When B₃BiC₃PtSc₂ (space group R3) is calculated with HSE06, the calculated E_gap is 0.27 eV.
When AsRhSe (pyrite-type derivative) is measured, the density is 8.16 g/cm³ (298 K, X-ray density). When AsRhSe (space group Pbca) is calculated with r²SCAN+rVV10, the theoretical density is 7.96 g/cm^3, the decomposition energy ΔEd (compound minus competing phases) is 21 meV per atom and the cohesive energy per atom is 4.53 eV atom⁻¹.
We ran r²SCANh on Hg₂KRbSb₂SeTe₅ (space group Pmn2₁) and found that its net magnetic moment μ is 0.00 Bohr magnetons per atom.
When Ag₃AuGa₄Te₈ (space group P1) (temperature: 300) is calculated with r²SCAN+rVV10, the lattice thermal conductivity along the most conductive direction at room temperature (BTE, r2SCAN) is 0.47 W/(m·K), the isotope-pure κph at room temperature, averaged over directions (BTE, r2SCAN) is 0.44 W/(m·K), the r2SCAN BTE 4ph share of heat-carrying phonon scattering at room temperature is 27.4 %, the Λ at κ_cum/κL = 0.5 (r2SCAN phonon BTE, 300 K) is 5.2 nm, the lattice thermal conductivity along the a axis at room temperature from the Boltzmann transport equation with r2SCAN is 0.45 W/(m·K) and the b-axis lattice thermal conductivity at room temperature from the Boltzmann transport equation with r2SCAN is 0.39 W/(m·K).